Calculated properties

r²SCAN+rVV10 gives the band of the symmetric Si-O stretch of O bonded to two Si (mixed with the skeletal bend at Si bonded to C, Cl and two O; the higher in wavenumber of 2 such; 3 modes per cell) at the reacting site after the step O-H* + O-Si(nPr)Cl2* → (O)2Si(nPr)Cl* + HCl (earlier: Si(nPr)Cl3 binds at O-H and loses Cl as HCl) on a-SiO2 surface at a coverage of 4.1 OH/nm² (supercell cross-section 1.5 nm²) (remark: not checked against measurements; one small patch, and a learned potential made the glass; the product may have lower forms; less sure, as it couples to atoms that were held) an I_IR per cell (E ⊥ surface) of 6.7 km/mol.
r²SCAN+rVV10//rev-vdW-DF2 predicts that Si3H8* → SiH3SiH2* + SiH3* on Si-terminated TaSi2(10-12) with 3.9 N(CH3)2 nm⁻² preadsorbed (cell cross-section 1.53 nm^2) (remark: the same calculation in rev-vdW-DF2 missed its lab check on clean surfaces' barriers; the surface itself rearranges; an adsorbed state may be short-lived; the layer rearranges into a higher form than its reference, and a lower one may exist; only an estimate, as no saddle converged) has an E_a of the reverse step, with the products adsorbed apart as the reference of 2.14 eV.
rev-vdW-DF2 on r²SCAN+rVV10 geometries predicts that one Cl2 molecule in organosilicate glass (SiCOH) with one methyl group to each Si (modelled as Si22C22O33H66) (at one cell's bottleneck, centred 1.17 Å from the nearest atom of the undisturbed glass, closest contact Cl to H 2.51 Å) (remark: not checked against measurements; the glass is a bond-switching model; for the intact gas, which may also react with the glass; one of the path's saddles is unconfirmed, so the barrier may be too low; the top is approximate, as no saddle converged) has an energy barrier for permeation from the gas phase to the highest saddle point on the most favourable path through the glass of 0.51 eV and a percolation barrier for diffusion through the glass, measured from the deepest site of 1.00 eV.
RPBE gives S migration along the hcp Ru (20-21)[1-210] symmetric tilt GB (remark: the same calculation in r2SCAN missed its lab check) a segregation energy relative to the most stable site in bulk Ru (negative = favourable) of -1.43 eV.
r²SCAN-D4/SMD//B3LYP-D4 predicts that H3O⁺-assisted Si–O scission of Si(NH2)2(OH)-OSiH3 (SiON cluster model) by H3PO4 in water (associative mechanism, 3 additional explicit waters, preformed etchant complex at 1 mol/L) (remark: this method missed its lab check) has a Gibbs free energy of association of the separated reactants into the reactant complex at 25 °C of -24.1 kJ mol⁻¹, a G_rel of the Si–O bond-forming, H-transfer transition state TS1 (25 °C, zero at separated reactants) of -10.0 kJ mol⁻¹, a relative Gibbs energy of intermediate 1 (adduct, 25 °C, separated reactants = 0) of -41.2 kJ mol⁻¹, a Gibbs free energy of the second transition state (H transfer) relative to the separated reactants at 25 °C of -24.5 kJ mol⁻¹, a Gibbs free energy of the second intermediate (adduct) relative to the separated reactants at 25 °C of -27.8 kJ mol⁻¹ and a ΔG(TS3, H transfer) vs. separated reactants at 25 °C of -22.0 kJ mol⁻¹.
PBEsol gives the germanium impurity atom on the (100) facet of Cu (copper) [Fm-3m, No. 225] (surface: vicinal (9 -1 1) (no reconstruction), step-edge direction: [011], terrace width: 11.4 Å, coverage: 1 Ge per 7.6 Å of step, reference: Ge substituted for top-layer Cu at mid-terrace) (remark: not checked against measurements) a site energy for substitution of a step-edge Cu atom of -0.17 eV, a site energy of the solute embedded in the lower terrace in place of a top-layer copper atom at the step foot of 0.18 eV, a relative energy of the step-bound adatom configuration (additional Cu atom taken at the bulk energy per atom) of 0.10 eV and an energy of the terrace adatom site, with the extra Cu atom at its bulk chemical potential of 0.42 eV.
HSE06 gives interstitial O near the interface of SiO2 with the ±c faces of 4H-SiC (0.7 Å into the amorphous SiO2 from interface 1, the Si face, (0001), of 4H-SiC against SiO2, bonded to 1 C + 1 Si at charge +2, bonded to 1 Si at charge -2) (remark: one site in one model; a metastable level; this method missed its lab check; includes rebonding) a Franck–Condon level for +1 → 0 above the valence band top of 4H-SiC of 2.23 eV, an E(q = 0, geometry of q = +1) − E(q = 0, relaxed geometry) of 1.79 eV and a ΔQ (+1/0) of 4.3 amu^½ Å.
rev-vdW-DF2 predicts that an ordered monolayer of the carboxylic acid C7H6O2 (R-COOH → RCOO* + ½ H2, R = phenyl) on bare WC(0001), ending in W (remark: not checked against measurements; a small difference, which magnifies errors; at one density or more, a carboxylate has bent over, and binds through its carbon too; at one density or more, a ring has leant over, and binds through its carbons) has a grafting energy per additional molecule between grafting densities of 3.42 and 3.90 nm⁻² (negative = favourable) of -7.6 eV and a grafting energy per additional molecule between grafting densities of 3.90 and 4.55 nm⁻² (negative = favourable) of 0.1 eV.
PBEsol gives an α-In2Se3-type monolayer of AlInTe3 (Te-Al-Te-In-Te from the bottom) (the polar form is the one with its fourfold metal below, in a form with sixfold metals and the middle anion off-centre, on its own relaxed lattice) (remark: not checked against measurements; the gap closes away from the polar form, so it's sensitive to the k-mesh) an energy measured from that of the polar configuration of -35.86 meV per 5-atom cell.
DD-r²SCAN gives a B–Cl defect pair (B(C)–Cl(C)) in 4H-carborundum (lowest-energy configuration for each charge state) (remark: not checked against measurements) a relaxation volume ΔV_rel of the +2 charge state, Fermi energy at the valence band edge of 15.0 Å³, a relaxation volume of the defect with charge +2, electron chemical potential at the CBM of 15.9 Å³, a linear strain dependence of the formation energy under in-plane biaxial tension on (001), defect charge +2, Fermi level pinned at the valence band edge of -485 meV/%, a dE_f/dε for uniaxial stress ∥ [100] (ε > 0 in tension, q = +2, E_F = E_VBM, min. over orientations) of -195 meV/% and a max. dE_f/dε over orientations (uniaxial stress ∥ [100], tensile ε > 0, q = +2, E_F = E_VBM) of -191 meV/%.
LAK on r²SCAN geometries gives an O atom (bonded to 2 Ga and 1 Zn; 2.89 Å from the defect) at an O vacancy holding two H (charge 0; as two H on metals; the missing O was bonded to 2 Ga and 1 Zn; nearest metals Ga at 1.8 Å, Ga at 1.9 Å, Zn at 2.5 Å, Ga at 2.6 Å and Zn at 3.2 Å) in a-In–Ga–Zn–O with cation ratio In:Ga:Zn = 1:3:6 (remark: such values missed their lab check; a learned potential made the glass) a ¹⁷O quadrupolar coupling constant C_Q of 4.85 MHz.
r²SCAN on r²SCAN+rVV10 geometries predicts that intact adsorbed hexafluorobutadiene on clean m-ZrO2(-111) (θ = 0.75 nm⁻²) (remark: at best metastable, as a reacted form is lower) has an E_vac(with adsorbate) − E_vac(without adsorbate) of 0.26 eV.